Within r2SCAN, O at the (11-24)[1-100] symmetric tilt grain boundary of hcp Ru (one Ru atom replaced by solute per 0.65 nm² of GB, 0.8 Å from the boundary plane) (remark: this method missed its lab check; the solute relaxes over 1 Å off that site) is found to have a ΔE_seg from a bulk Ru interstitial site (negative = attractive) of -1.42 eV.